K2RbAu3Sb2 (R3m)
functional: r2SCAN+D3(BJ)
energy relative to the composition-weighted average of Rb₃Au₃Sb₂ and K₃Au₃Sb₂ in their R3̄m forms: 13.01 meV/atom